| Formula | Symmetry | System | Theory | Band gap calculated using HSE06 with 30% Hartree–Fock exchange [eV] |
|---|---|---|---|---|
| Rh₂MoO₆ | P3̄1m | share: 30 | HSE06 with 30% exact exchange | 1.07 |